Computed values

Ba₂Sr₆RhAu (space group No. 225) by r2SCAN => shortest Sr–Rh distance 2.99 angstrom, shortest Sr–Au distance 3.17 angstrom, shortest Ba–Sr distance 4.35 angstrom
Ti₂Ru₃Ga (space group No. 123) by r2SCAN => shortest Ti–Ru distance 2.62 angstrom, shortest Ru–Ga distance 2.63 angstrom
RbCuInBr6 (space group P1) by r²SCAN+U+rVV10 => shortest Cu–Br distance 2.44 angstrom, shortest In–Br distance 2.56 angstrom, shortest Rb–Br distance 3.34 angstrom
In₃Sn₃Se₈ (space group No. 166) by r²SCAN+rVV10 => shortest In–Se distance 2.58 angstrom, shortest Sn–Se distance 2.88 angstrom
UGeO₄ (space group No. 141) by r²SCAN+U => shortest Ge–O distance 1.76 angstrom, shortest U–O distance 2.28 angstrom
Cs6MgCl8 (space group Fm-3m) by r²SCAN+rVV10 => shortest Mg–Cl distance 2.57 angstrom, shortest Cs–Cl distance 3.37 angstrom
Ta₂Co₃Au₂ (space group No. 166) by r2SCAN => shortest Ta–Co distance 2.45 angstrom, shortest Co–Au distance 2.60 angstrom
Rb₃LaAc₂S₆ (space group No. 12) by r²SCAN+rVV10 => shortest La–S distance 2.92 angstrom, shortest Ac–S distance 2.99 angstrom, shortest Rb–S distance 3.36 angstrom